Computed values

According to r²SCAN+rVV10, (001)-oriented polar orthorhombic Hf0.5Zr0.5O2 (space group Pca2_1) between short-circuited (110)-oriented molybdenum electrodes (8 cation planes thick, ordered alloy, bcc Mo strained to fit the film, abrupt single-domain model, polarization counted from cubic fluorite, with W in place of the metal of the electrode's first plane at its top interface, polarized toward the top interface, planes counted from the interface that the polarization points away from) (remark: not checked against measurements) has a mean cation Bader charge in cation plane 1 of 2.46 e, a mean cation Bader charge in cation plane 2 of 2.67 e, a mean cation Bader charge in cation plane 3 of 2.67 e, a mean cation Bader charge in cation plane 4 of 2.67 e, a mean cation Bader charge in cation plane 5 of 2.67 e and a mean cation Bader charge in cation plane 6 of 2.67 e.
At the hybrid DFT (HSE06) level, the (O_{i}–Hf_{Si}) defect complex in quartz (silica) in P3_221, trigonal (charge +2, spin 1, about C1 symmetry, nucleus: Si with 4 O at 1.56 to 1.90 Å, 2.73 Å from the atom with the most spin) (remark: the isotropic part lacks core polarization) shows a principal ²⁹Si hyperfine value (smallest in size) of -9.39 MHz, a principal ²⁹Si hyperfine value (middle in size) of -9.52 MHz and a principal ²⁹Si hyperfine value (largest in size) of -18.1 MHz.
According to hybrid DFT (HSE06), the (H_{i}–Ta_{Hf}) defect complex in HfZrO4 (HZO) in Pc, monoclinic (net spin 0 μB at charge 0 and 1 μB at charge -1, in a metastable form at charge -1) (remark: such barriers missed their lab check, and real ones can be far lower) has a classical capture barrier from the configuration-coordinate curves (electron capture at charge 0) of 0.00 eV and a Marcus capture barrier (electron capture at charge 0) of 0.00 eV.
According to DD-PBE0 on HSE06 geometries, Mn on B's site in BN in F-43m (charge +1, spin 1/2, about D2d symmetry, nucleus: Mn with 4 N at 1.75 Å, part of the defect and with the most spin) has a net spin on the atom (in its Voronoi cell) of 1.031 electrons.